Computed values

1. rutile (titanium dioxide), Ru at the Ti position (RuTi), charge 0, spin 1, about D2h symmetry, nucleus: Ti with 6 O at 1.91 to 1.99 Å, 2.93 Å from the atom with the most spin, mean of 2 alike: DD-PBE0 on HSE06 geometries (remark: hardly checked against measurements for such a metal) isotropic HFCC of titanium-47 0.28 MHz, ⁴⁷Ti anisotropic hyperfine coupling b (A∥ = a + 2b) -0.17 MHz